{"compound": "SnO (tin monoxide)", "system": "N replacing O (N_{O}) in a sheet, with 5.56% nitrogen", "method": "r2SCAN+rVV10", "DOS near EF (about ±0.4 eV) [states/eV per atom]": 0.142}
{"compound": "La2SeSTe4", "system": "neutral La vacancy (next to 4 S, 1 Se and 4 Te) in a sheet, 32-atom cell", "method": "DFT-PBEsol", "DOS near EF (about ±0.4 eV) [states/eV per atom]": 0.385}